First-principles data

TiN(111), with a full layer of NH in the places of the next N, reaction N-H* + Sn(NMe2)4 → N-Sn(NMe2)3* + HNMe2 (first ligand exchange), 0.93 nm² cell by rev-vdW-DF2//r²SCAN+rVV10 (remark: not checked against measurements; a structure isn't fully relaxed) => precursor-state adsorption energy before reaction (negative = bound) -0.75 eV
SiH$_{4}$/C54-TiSi$_{2}$(131) (Si/Ti-terminated, axis convention a < b < c) by r²SCAN+rVV10//rev-vdW-DF2 (remark: the same calculation in rev-vdW-DF2 missed its lab check; some starts fell apart, so it may be short-lived) => adsorbate binding energy (negative = attractive) -1.18 eV